Compound	Symmetry	Case	Method	Remark	Result	expt.
rhombohedral Pt$_{2}$BiSe$_{3}$	R-3m, No. 166	Sn$_{\mathrm{Bi}}$ center, substituted fraction x = 1/4	OFR2	doubtful: it includes the strain energy of another functional's geometry	energy of substitution -0.17 eV	-
hexagonal Ti$_{6}$InSb$_{2}$	P-62m, No. 189	(10-10) slab, 18.8 Å thick film	MACE-MPA-0 (machine-learned potential)	-	E$_{surf}$ 1.36 J/m²	-
orthorhombic Pd$_{3}$AgO$_{6}$	Cmmm, No. 65	-	GGA-PBEsol	-	average volume per atom 11.3 Å^3/atom	-
monoclinic Zr$_{2}$TiTe$_{6}$	C2/m, No. 12	isolated sheet, 2 monolayers	r2SCAN+D3(BJ)	-	⟨d$_{NN}$⟩ 2.834 Å; thickness between the outermost atoms 10.36 Å; mean layer spacing 6.729 Å	-
tetragonal Mg$_{2}$LaZn$_{4}$	I4/mmm, No. 139	(100) slab, 10.4 Å thick film	BEEF-vdW	doubtful: it includes the strain energy of another functional's geometry	E$_{surf}$ 0.94 J/m²	-
monoclinic CoCrS$_{2}$Br$_{2}$	P2$_{1}$/m, No. 11	-	r2SCAN+rVV10	-	average volume per atom 20.9 Å^3/atom	-
NbWO4	I41md	-	PET-OMat-S (machine-learned potential)	doubtful: it relaxed to a cell whose proportions differ from the given one's by over 8%	G$_{Hill}$ 69.32 GPa; VRH-averaged elastic modulus E 185.1 GPa; second-order elastic constant C$_{11}$ 394.3 GPa; second-order elastic constant C$_{12}$ 19.57 GPa; second-order elastic constant C$_{13}$ 146.2 GPa; second-order elastic constant C$_{33}$ 274.4 GPa	-
Hf6C	P-31m	neutral Hf vacancy, 28-atom cell	GGA-PBEsol	-	mean density of states in a window of roughly ±0.4 eV centred on E$_{F}$ 0.893 states/eV per atom	-
rock-salt InSe	Fm-3m	Lu substituting for In, 1 in 16	r2SCAN-L	-	mean density of states in a window of roughly ±0.4 eV centred on E$_{F}$ 0.420 states/eV per atom	-
zincblende ZnS	F-43m, No. 216	Pb$_{\mathrm{Zn}}$ center, substituted fraction x = 1/16	GGA-PBEsol	-	theoretical largest E$_{g}$ near the Fermi energy 1.433 eV; theoretical electronic gap between occupied and empty levels 1.433 eV	undoped ZnS (sphalerite, F-43m): band gap = 3.6 eV (at Γ)
tetragonal Cs$_{2}$MnF$_{2}$Cl$_{4}$	I4/mmm, No. 139	(100) slab, 13.8 Å thick film	r²SCAN	-	largest local magnetic moment (spin contribution) 2.677 Bohr magnetons	-
tetragonal Rb$_{5}$CoTeO$_{2}$	P4/mmm, No. 123	-	DD-r2SCANH	-	theoretical electronic gap between occupied and empty levels 2.526 eV; largest local magnetic moment (spin contribution) 1.900 Bohr magnetons	-
tetragonal Ir$_{2}$CoPt	P4mm, No. 99	(110) slab, 7.6 Å thick film	DFT-LDA	-	theoretical electronic band gap 0.00 eV	-
Ni3Cu3Al2	R3m	Pt substituting for Cu (next to 4 Al, 1 Cu and 3 Ni), 1 in 12	GGA-PBEsol	-	mean density of states in a window of roughly ±0.4 eV centred on E$_{F}$ 0.545 states/eV per atom	-
rhombohedral LiLuTe$_{2}$	R-3m, No. 166	(11-20) slab, 6.3 Å thick film	HSE	-	electron affinity 3.33 eV	-
monoclinic Ge$_{3}$Si$_{2}$C	Cm, No. 8	-	HSE	-	mean density of states in a window of roughly ±0.4 eV centred on E$_{F}$ 0.035 states/eV per atom	-
hexagonal SrAgBi	P6$_{3}$mc, No. 186	(11-20) slab, 9.8 Å thick film	HSE	-	theoretical smallest direct gap 0.403 eV	-
SiSe	Cmc21	sheet, 3 layers	HISS	-	theoretical smallest direct gap 1.394 eV; hole effective mass (harmonic mean over directions) 0.848 m0	-
orthorhombic Y$_{2}$Ni$_{2}$Ga	Immm, No. 71	(100) slab, 4.1 Å thick film	HSE	-	work function φ 3.29 eV	-
orthorhombic Hg$_{3}$STe$_{2}$	Cmc2$_{1}$, No. 36	(100) slab, 20.0 Å thick film	HSE03	-	theoretical electronic band gap 0.64 eV	-
tetragonal NaLiCa$_{2}$Tl$_{2}$Sn$_{2}$	P-4m2, No. 115	-	r2SCAN+D3(BJ)-ATM	-	energy of mixing ΔE$_{mix}$ (reference states: NaCaTlSn and LiCaTlSn, both in space group F-43m) 0.534 meV/atom	-
tetragonal AgBGeO$_{4}$	I-4, No. 82	neutral Vac$_{\mathrm{Ag}}$ center, 28-atom supercell, referenced to the pure elements	r²SCAN	-	energy of formation 0.98 eV	-
hexagonal Ni$_{6}$InSn	P-6m2, No. 187	neutral Vac$_{\mathrm{Ni}}$ center (site 2 of 2), cell size N$_{atoms}$ = 24	mTASK	-	mean density of states in a window of roughly ±0.4 eV centred on E$_{F}$ 0.919 states/eV per atom	-
monoclinic Cu$_{2}$SiTe$_{3}$	Cm, No. 8	-	N12	-	mean density of states in a window of roughly ±0.4 eV centred on E$_{F}$ 0.180 states/eV per atom	-